With hybrid DFT (HSE06), we obtain for the Mg–Ti complex (Mg<sub>Al</sub>–Ti<sub>Al</sub>) in 2H-aluminium nitride (charge +1, spin 1/2, about Cs symmetry, nucleus: Ti with 4 N at 1.88 to 1.93 Å, part of the defect, 4.99 Å from the atom with the most spin) (remark: transition-metal guests' couplings missed their lab check) a principal titanium-47 hyperfine parameter closest to zero of -0.62 MHz, a principal value of A(⁴⁷Ti) with the second-largest magnitude of -0.63 MHz, a largest-magnitude principal value of the ⁴⁷Ti hyperfine tensor of -0.97 MHz and a core-polarization contribution to the ⁴⁷Ti isotropic hyperfine coupling of 0.06 MHz.